[HISS] cubic Y2O3 in Ia-3, substitutional Ni on the Y site, on the Y site with 6 O neighbours at a mean 2.28 Å, net spin 2 μB at charge -1 and 1 μB at charge -2, in a metastable form at charge -1 (remark: one vibration describes it poorly; the host also self-traps holes; such barriers missed their lab check, and real ones can be far lower): Marcus hole-capture barrier, q = -2 = 1.75 eV
[r2SCAN] yttrium and tantalum co-doped o-HfO2 (Pbcn), dopant contents 6.25% Y and 6.25% Ta of cation sites, clamped to the polar phase's (001) plane at 0% biaxial strain, in its own lowest orientation, one quasi-random Hf28Y2Ta2O64 cell (remark: not checked against measurements): pseudocubic short-axis length = 5.042 Å, b_pc (a_pc ≤ b_pc ≤ c_pc) = 5.255 Å, long-axis lattice parameter of the pseudocubic cell = 5.647 Å